Simulation summary

| formula | symmetry | system | functional | remark | net spin moment of the cell [μB] | largest spin moment on one atom [μB] |
|---|---|---|---|---|---|---|
| ordered In0.75Ga0.25As | P-4m2 | neutral V_As center (site 4 of 5), 32-atom cell | GGA-PBEsol | doubtful | 0.406 | 0.036 |
| ordered Zr0.5Ti0.5SiO4 | Cm | Ta_Ti center, 1 in 4 | r²SCAN | - | 1 | 0.481 |
| kaliochalcite (KH3Cu2S2O10) | - | neutral Cu_i center, 36-atom cell | AM05 | doubtful: the run may have ended in a false, metastable or unconverged electronic or spin state | 0.432 | 0.496 |
| Ag3VS3Se | R3m | neutral vanadium interstitial, 32-atom cell | GGA-PBEsol | - | 5 | 2.352 |
| ScTlIn2Cl6 | R3 | Zn_Tl center, 1 in 4 | AM05+U | - | 1 | 0.217 |
| KBaSb | P31m | neutral Ba_i center, 27-atom cell | SCAN | doubtful: the moment doesn't fit the electron count, so bands are partly filled on this k-mesh | 1.766 | 0.099 |
| MgZnSiO4 | C2/m | B_Si center, 1 in 4 | r²SCAN | - | 1 | 0.274 |
| Rb2LiVO4 | Cmc2_1 | neutral Va_Rb center (7-fold site), 32-atom cell | r²SCAN | - | 1 | 0.133 |